{"formula": "PbSnS2", "case": "(10-10)-oriented film, parent-cubic {211} orientation, thickness of about 8 Å, with replacement of the outermost lead by strontium", "xc": "N12-SX", "computed bandgap energy [eV]": 0.97}
{"formula": "Li4ZnN2", "sg": "R-3m", "xc": "PBEsol", "lowest optical phonon frequency at Γ (imaginary shown as negative) [cm-1]": 205.1, "direction-averaged optical dielectric constant": 5.603, "long-wavelength index of refraction (isotropic average)": 2.367, "linear birefringence (e-ray index minus o-ray index)": 0.512}
{"formula": "Pt7Cu", "sg": "Fm-3m, No. 225", "case": "Bi on the Cu site, 1-in-4 replacement", "xc": "PET-OMat-S (machine-learned potential)", "ΔE_sub [eV]": 0.48}
{"formula": "MnPt2Zn8", "sg": "Immm, No. 71", "xc": "r2SCAN+rVV10", "remark": "not the ground state", "enthalpy of formation [eV/atom]": -0.31}
{"formula": "Ta5Sn", "case": "(010)-oriented film, parent-cubic {110} orientation, thickness of about 14 Å, with replacement of the outermost tantalum by niobium", "xc": "r²SCAN", "DOS within ~0.2 eV of E_F [states/eV per atom]": 0.950}
{"formula": "ordered Cd0.8Zn0.2S0.6Se0.4", "sg": "Cm, No. 8", "case": "neutral Cd vacancy (site 2 of 4), vs. pure elements, 30 atoms/cell", "xc": "LDA", "remark": "doubtful: it includes the strain energy of another functional's geometry", "E_f [eV]": 3.65}
{"formula": "Y3RuGa3Ge2", "sg": "P-62m, No. 189", "xc": "r²SCAN", "enthalpy of formation [eV/atom]": -0.83}
{"formula": "UNiB4", "sg": "I4/mmm", "case": "C substituting for B (3-fold site), 1 in 32", "xc": "PBEsol", "ΔE_sub [eV]": 0.86}
{"formula": "Hf4ZrS8Te2", "case": "Cl substituting for S (site 2 of 4) in a sheet, 1 in 24", "xc": "r²SCAN", "lattice constant a [Å]": 3.723, "b [Å]": 32.06, "z_max − z_min of the atomic positions [Å]": 4.119, "average bond length at the dopant site (3 nearest neighbors) [Å]": 2.727, "ΔA_atom/A_atom [%]": -0.333}
{"formula": "Pd3Ni", "sg": "I4/mmm, No. 139", "case": "(100)-oriented surface, t_film = 3.8 Å", "xc": "MS1", "computed bandgap energy [eV]": 0.00}
{"formula": "SrZnOTe", "sg": "Cmc21", "case": "(100) surface, 4.2 Å film", "xc": "HISS", "computed minimum direct energy gap [eV]": 3.490}
{"formula": "AgCu4Al3", "sg": "Pmma", "case": "Pb substituting for Ag, 1 in 4", "xc": "r2SCAN+SOC", "DOS within ~0.4 eV of E_F [states/eV per atom]": 0.222}